niobium metal [Im-3m], vacancy-mediated migration of titanium, Nb-site substitutional–vacancy pair, vacancy also on the Nb site by r2SCAN (remark: this method missed its lab check on differences between solutes) → activation energy of diffusion with equilibrium vacancies 3.23 eV, activation energy of diffusion at a fixed vacancy concentration 0.44 eV